First-principles data

amorphous 2:1:3 indium-gallium-zinc oxide, O atom (neighbours Zn at 1.98 Å (which has 4 O), Ga at 2.00 Å (5 O), Zn at 2.05 Å (4 O), In at 2.28 Å (6 O)), melt-quench model no. 6, without defects | LAK ΔSCF on r2SCAN geometries (remark: not checked against measurements; a learned potential made the glass) | O 1s core-level shift (CLS) from the mean O binding energy in the pristine film: 0.41 eV
low-density a-InGaZnO4 (ρ = 4.75 g/cm³), hydroxyl's O at interstitial H (charge +1) | r2SCAN ΔSCF (remark: a learned potential made the glass; without the cell's charged background, about 0.2 eV higher per unit of positive charge; some sites aren't minima in HSE06; some sites include a lasting rearrangement of the glass) | mean O 1s core-level binding-energy shift over 33 sites (relative to the O mean in the defect-free film): 1.70 eV | minimum ΔE_B(O 1s) over 33 sites, referenced to the mean for O in the defect-free film: 0.92 eV | E_b(O 1s, highest of 33 sites) − E_b(O 1s, defect-free film mean): 2.30 eV
amorphous 1:3:6 indium-gallium-zinc oxide, O atom (neighbours Ga at 1.87 Å (which has 4 O), Ga at 1.88 Å (4 O), Zn at 2.00 Å (4 O); 3.69 Å from the defect) at interstitial H (charge -1; as H on metal; nearest metals Zn at 1.7 Å, Ga at 1.9 Å, Ga at 2.8 Å, In at 2.8 Å and Zn at 2.9 Å) | LAK ΔSCF on r2SCAN geometries (remark: not checked against measurements; a learned potential made the glass; usually not the lowest form at this charge; without the cell's charged background, about 0.2 eV higher per unit of positive charge) | O 1s core-level shift (CLS) from the mean O binding energy in the pristine film: -0.16 eV
monoclinic HfO2(001) on amorphous SiO2, O atom (bonded to 1 Si at 1.67 Å and 2 Hf at 2.12 to 2.31 Å; 5.3 Å from the defect's centre; 0.5 Å into the monoclinic HfO2 from the interface) at an O vacancy (charge 0; 1.9 Å into the amorphous SiO2 from the interface) in a stack | r2SCAN ΔSCF on HSE06 geometries (remark: atoms' shifts narrowly missed their lab check; one small model of the interface) | O 1s binding energy shift with respect to the same atom without the defect: -0.05 eV